Computed values

hydroxylated (-111) face of monoclinic-phase HfO₂ bearing 2.3 terminal and 2.3 bridging OH groups per square nanometer, Cu atom (in C5H12CuSi; bonded to 2 C, and to 2 O of the surface) of the adsorbed product of the step O-H* + Cu(hfac)(vtms) → O-Cu(vtms)* + Hhfac (vtms = vinyltrimethylsilane), adsorption density 0.76 nm⁻² | HSE06 ΔSCF on r2SCAN+rVV10 geometries (remark: its lab check passed, but had no case like this; its calibration, in a metal, may not carry over; the product may have lower forms; less sure for a transition metal in a compound) | EB(Cu 2p3/2) (adsorbate-free surface E_vac = 0, calibrated to one experimental line): 938.55 eV
α-cristobalite SiO2(101) with 4.9 single silanols per nm², O atom (in C3H9O4Si; bonded to O and Si) of the adsorbed product of the step O-SiMe2(OMe)* + O3 → O-SiMe(OMe)(OOOMe)* (earlier: SiMe2(OMe)2 binds at O-H and loses OMe as MeOH), coverage 0.61 per nm² | r2SCAN ΔSCF on r2SCAN+rVV10 geometries (remark: its lab check passed, but had no case like this; the product may have lower forms; less sure, as electrons probably drifted into a level that the hole pulls down) | EB(O 1s) (adsorbate-free surface E_vac = 0, calibrated to one experimental line): 538.88 eV | O 1s chemical shift referenced to the substrate's own O 1s line: 0.91 eV | final-state relaxation term in BE(O 1s) − BE(substrate O 1s): -0.48 eV
GaP (space group F-43m, no. 216), substitutional Si on the P site at the P-core 30° Shockley partial, Burgers vector 1/6⟨112⟩, line along ⟨110⟩, glide plane (111), core structure: glide set, with its core atoms paired along the line, one defect per 15.4 Å of line | r2SCAN (remark: this method missed its lab check in Si; includes the potential of a charged line, which depends on the cell) | binding energy to the dislocation (positive = attractive) at a Fermi level 0.29 eV above the VBM: 0.83 eV | binding energy to the dislocation (positive = attractive) at a Fermi level 1 eV above the VBM: 0.83 eV
GaAs (space group F-43m) doped with 3.4×10²⁰ cm⁻³ Hg occupying 1.56% of the Ga sublattice, periodically repeated neutral dopants, lattice constants fixed at the undoped r2SCAN values, no SOC | TASK on r2SCAN geometries (remark: not checked against measurements) | position of the L conduction-band minimum relative to Ec before doping: 0.338 eV | L-valley energy shift with respect to the CB edge due to doping: 0.005 eV
Ta6/Rh(111), unreacted on the surface | r2SCAN+rVV10 (remark: this method missed its lab check; a larger cell may hold a lower, longer shape; the slab's magnetism may be an artefact) | E_upright/heaped − E_flat: 0.49 eV
amorphous Ga2O3, Ga atom (bonded to 4 O; 3.16 Å from the defect) at interstitial H (charge -1; as H on metal; nearest metals Ga at 1.5 Å, Ga at 2.4 Å, Ga at 3.1 Å, Ga at 3.2 Å and Ga at 3.3 Å) | LAK on r2SCAN geometries (remark: such values missed their lab check; a learned potential made the glass; usually not the lowest form at this charge) | C_Q(⁷¹Ga): -13.6 MHz
θ-Al2O3 (space group C2/m), N on O's site next to a vacancy of Al, charge +3, spin 1/2, on the Al site with 4 O at a mean 1.77 Å and the O site with 3 Al at a mean 1.83 Å, about Cs symmetry, nucleus: Al with 4 O at 1.74 to 1.89 Å, 2.86 Å from the atom with the most spin, mean of 2 alike | r2SCAN on HSE06 geometries | quadrupole coupling constant CQ(²⁷Al): 15.7 MHz | net unpaired spin inside the atomic Voronoi polyhedron: 0.001 electrons
gaseous InCl2(iPr-amd), name: dichloro(N,N'-diisopropylacetamidinato)indium | G0W0@ωB97X-D3(BJ)//ωB97X-D3(BJ) (remark: not checked against measurements) | binding energy of the occupied level numbered 20 from the HOMO, degenerate sets counted once: 20.7 eV | binding energy of the occupied level numbered 21 from the HOMO, degenerate sets counted once: 22.7 eV | binding energy of the occupied level numbered 22 from the HOMO, degenerate sets counted once: 23.3 eV | binding energy of the occupied level numbered 23 from the HOMO, degenerate sets counted once: 23.8 eV | binding energy of the occupied level numbered 24 from the HOMO, degenerate sets counted once: 23.9 eV | binding energy of the occupied level numbered 25 from the HOMO, degenerate sets counted once: 24.6 eV
bare WZ ZnO (10-10) surface, etch step (*Cl)2(*O)2(*OH)Zn → the surface without it + ZnCl2(g) (ZnCl2 leaving; once the site has reacted with 2 HCl), in-plane cell area of 1.34 nm² | r2SCAN+rVV10 (remark: the saddle covers only part of the step; the saddle may be that of another motion) | μ⊥(TS) − μ⊥(initial surface) per cell, positive toward the vacuum: -0.14 e Å
CHF3 adsorbed on bare rutile SnO2(110), coverage 0.78 per nm², intact | r2SCAN+rVV10 (remark: not checked against measurements; depends on the slab's thickness) | binding energy to the surface (negative if bound): -0.78 eV
MoO₂Br₂ adsorbed on Mo(321) with a precoverage of 12.6 NH nm⁻², A = 1.11 nm² | RPBE//rev-vdW-DF2 (remark: the same calculation in rev-vdW-DF2 missed its lab check on clean surfaces; it may split as it lands; a ligand has nearly left the adsorbed molecule; an adsorbed state may be short-lived) | ΔE_ads relative to the clean surface (positive = weaker adsorption): 2.51 eV
rhombohedral Bi₂Se₃, Li_Bi | r2SCAN+rVV10 with HSE06 band edges + a hydrogenic model with r2SCAN's band mass (remark: spin-orbit coupling matters here, and is left out; this method missed its lab check) | acceptor ionization energy (0/-): 0.00 eV | (0/-) charge transition level below the CBM: 0.81 eV | (-/2-) charge transition level above the VBM: 0.01 eV | (-/2-) charge transition level below the CBM: 0.80 eV
zinc blende InP, Pᵢ, charge +3, Td symmetry, local vibrational mode: the 2nd highest of 2 found about its light atoms, mostly of atoms other than the defect's P, in a phonon gap | r2SCAN (remark: its lab check passed, but had no case like this; further local modes may be missing; may depend on the cell's size and k-points) | harm. freq.: 245 cm-1
amorphous mixed oxide of indium, gallium and zinc in the atomic proportions 1:2:1, O atom (neighbours Ga at 1.90 Å (which has 4 O), Ga at 1.94 Å (4 O), Zn at 2.11 Å (4 O), In at 2.39 Å (5 O)), pristine structure from quench run 6, 1 eV line broadening, absolute energy scale set by the measured peak of ZnO | r2SCAN with half a core hole (remark: not checked against measurements; a learned potential made the glass) | peak absorption cross section at the oxygen K edge (1st peak out of 2): 1.38 Mb | O K-edge XANES peak height (absolute cross section, 2nd of 2 peaks): 1.25 Mb
amorphous oxide of In and Zn in the atomic ratio 1:2, 14 non-hydroxyl O atoms (those within 4 Å of the defect) at interstitial H (charge +1; as a hydroxyl; nearest metals Zn at 2.5 Å, Zn at 2.5 Å, Zn at 2.7 Å, Zn at 2.7 Å and In at 2.8 Å) | r2SCAN (remark: not checked against measurements; a learned potential made the glass; without the cell's charged background, about 0.2 eV higher per unit of positive charge) | site-averaged initial-state O 1s CLBE shift relative to the same sites without the defect: 0.06 eV
ZrO₂, tetragonal, S.G. P42/nmc, cation sites 6.25% La and 3.12% W, cell and ions relaxed to zero stress, single Zr₂₉La₂WO₆₄ SQS cell | HSE06 on r2SCAN+rVV10 geometries (remark: not checked against measurements) | HOMO energy relative to the polar Pca2_1 phase, anion-aligned: -0.15 eV | ΔE_CBM vs polar Pca21 phase (anion alignment): 0.28 eV
heavily vanadium-doped SiGe (F-43m, 1.5×10²¹ dopant atoms/cm³ on 6.25% of the silicon sites), long-range-ordered alloy, regularly spaced neutral dopants, constrained to the pristine r2SCAN cell, no SO coupling | r2SCAN (remark: not checked against measurements; one dopant per cell can't show mixed charge states) | number of mobile holes per impurity atom: 1
single Rh interstitial in amorphous SiOₓ, x = 1.75, q = +3, midgap Fermi level, mean over the most stable site in each supercell | PBEsol on r2SCAN geometries (remark: not checked against measurements; the glass is a bond-switching model; charge or spin leaves the guest in some cells; an electronic state is unsure) | formation energy in the Rh-rich limit (bulk Rh reference): 9.51 eV | solution energy (atomic Rh reference): 2.83 eV
InGaZnO₄ (space group P2/m, no. 10), (W_In + V_Ga) complex, cation-ordered model, 6-fold O-coordinated In site, mean neighbour distance 2.19 Å, spin moment 1 μB at charge +1 and 0 μB at charge 0, higher-energy local minimum at charge +1 | r2SCAN (remark: the same atoms are lower as another defect; such energies were too low in their lab check) | vertical PL energy, conduction band electron captured by the defect at q = +1: 1.02 eV | vertical excitation energy from the VBM to the defect level, initial charge state +1: 0.77 eV
the aqueous cleavage of the Si-Si bond of Si(OH)3-SiH2CH3 (a cluster model of carbon-doped silicon) by water, 3 further explicit waters, in pure water, associative path | B3LYP-D4/C-PCM (remark: this method missed its lab check) | ΔG(lower → upper point) at T = 25 °C using the barrier-determining pair from ωB97M-V: 135.8 kJ/mol
amorphous In-Zn oxide (In:Zn = 5:1), O atom (bonded to 3 In; 3.30 Å from the defect) at interstitial H (charge +1; as a hydroxyl; nearest metals In at 2.7 Å, Zn at 2.7 Å, In at 2.8 Å, In at 2.9 Å and In at 3.2 Å) | r2SCAN (remark: such values missed their lab check; a learned potential made the glass; includes a lasting rearrangement of the glass) | NQCC C_Q for ¹⁷O: 4.78 MHz | ηQ: 0.71
HfN (space group Fm-3m, no. 225), La diffusion via vacancies, replacing hafnium, with a hafnium-site vacancy as its partner | optB86b-vdW on r2SCAN geometries (remark: the same calculation in r2SCAN missed its lab check) | Q at fixed vacancy concentration: 4.47 eV
CH₃C(CH)C(CH₂)CH₃ adsorbed on the Al/Ru termination of RuAl(110) | rev-vdW-DF2 | adsorbate net charge from Bader charge analysis: -0.91 e | ΔΦ_ads at an area of 1.01 nm² per adsorbate: -0.86 eV | largest harmonic frequency of the adsorbed species: 3022 cm-1
(0001) surface of ruthenium with every fcc hollow occupied by one hydrogen atom, N atom (in C16H41HfN4, which has no bond to the surface; bonded to 2 C and Hf; one of 3 alike) of reacted Hf(NEt2)4 (turned into C16H41HfN4 (with H from the slab, with no bond to the surface)), adsorption density 0.63 nm⁻² | r2SCAN ΔSCF on r2SCAN+rVV10 geometries (remark: not checked against measurements; other products may be lower) | initial-state part of the N 1s shift (relative to N bonded to 2 C and Hf in gaseous Hf(NEt2)4, after adding the adsorbate-free surface's work function): 2.24 eV
ZnS (space group F-43m, no. 216), under uniaxial tension along [111], all other stress components relaxed | r2SCAN | length of the most stretched Zn–S bond at 12.5% tensile strain: 2.566 Å | length of the most stretched Zn–S bond at 13.8% tensile strain: 2.621 Å | length of the most stretched Zn–S bond at 15% tensile strain: 2.684 Å | length of the most stretched Zn–S bond at 17.5% tensile strain: 2.850 Å
LaAlO₃ in the amorphous state, reaction Al-O + CH3OH → Al-OCH3 + H-O of one molecule with one Al-O bond, at one 1.78 Å bond picked for a low transition state and for a low product, with the attacked Al bonded to 4 O, and the leaving O to 3 Al and 1 La at angles of 91°, 92° and 175° to the bond, at the transition state | r2SCAN+rVV10 (remark: a learned potential made the glass; other bonds change too; the attacked bond doesn't fully break) | ν_imag (rest of the glass frozen): 91 cm-1 | distance of the departing oxygen atom from the attacked aluminum atom: 1.94 Å | d(Al–O) between the attacked atom and the O from the molecule: 2.08 Å | distance of the transferred hydrogen atom from the molecule's oxygen atom: 1.07 Å | leaving O–transferred H separation: 1.41 Å
bare (10-10) surface of AlN, ordered monolayer of the thiol C6H6S (R-SH → RS* + H*, R = phenyl, H* on a surface anion), 4.32 × 10¹⁴ molecules/cm², 2 per cell | optB88-vdW on rev-vdW-DF2 geometries (remark: not checked against measurements) | energy of reaction per attached molecule starting from the unfunctionalised substrate and the gas (negative if downhill): -3.38 eV
rearranged form of bare β-Si3N4(0001), one impact of a neutral 35 eV Ar atom, incident along the normal, on a line that passes 1.78 Å from N 0.8 Å below the top and 0.46 Å from Si 1.9 Å below the top, slab at 0 K, depths below the host's highest atom, negative above it | r2SCAN molecular dynamics (remark: one trajectory, not a mean) | slab kinetic energy at 1 fs: 0.00 eV | slab kinetic energy at 6 fs: 0.00 eV | slab kinetic energy at 11 fs: 0.02 eV | slab kinetic energy at 16.2 fs: 0.29 eV | slab kinetic energy at 21.9 fs: 2.26 eV | slab kinetic energy at 24.9 fs: 6.98 eV
amorphous oxide of Ga and Zn in the atomic ratio 2:1, Zn atom (bonded to 5 O; 3.06 Å from the defect) at an O vacancy (charge 0; the missing O was bonded to 2 Ga and 1 Zn; nearest metals Ga at 1.4 Å, Ga at 1.5 Å, Zn at 2.1 Å, Zn at 3.1 Å and Ga at 3.1 Å) | HSE06 on r2SCAN geometries (remark: such values missed their lab check; a learned potential made the glass) | ⁶⁷Zn quadrupole coupling constant (C_Q): -8.4 MHz
wurtzite GaN (space group P63mc), Sc on Ga's site next to interstitial H, in its lowest form at each charge | DD-r2SCAN (remark: not checked against measurements) | lowest principal value of the elastic dipole tensor for q = +1, EF = E_VBM (positive = expansive): 7.8 eV | intermediate principal value of the force dipole tensor (elastic dipole, positive for dilation of the crystal) in the +1 charge state, EF at the valence band top: 11.7 eV | maximum eigenvalue of the elastic dipole tensor Pij for q = +1 and EF = E_VBM (positive = expansive): 14.1 eV
HCOOH adsorbate on Ir(211) with an existing adlayer of 1.6 C5H4Me per nm², A = 1.82 nm² | rev-vdW-DF2 (remark: this method missed its lab check on clean surfaces) | ΔE_ads (negative for stable adsorption): -1.08 eV
SiO₂ on Si₀.₅Ge₀.₅(001) with the in-plane lattice parameter of the Si₀.₅Ge₀.₅ fixed to that of Si, Si dangling bond (backed by two Si and one Ge, a centre of the Pb family) near the interface, 0.9 Å into the Si0.5Ge0.5 from interface 1, total charge 0, reaction: Si-Cl + H2O → Si-OH + HCl | HSE06 (remark: one path at one site in one model; not checked against measurements) | energy barrier from the initial state to the transition state: 0.65 eV | reverse energy barrier: 0.19 eV | EFS − EIS: 0.45 eV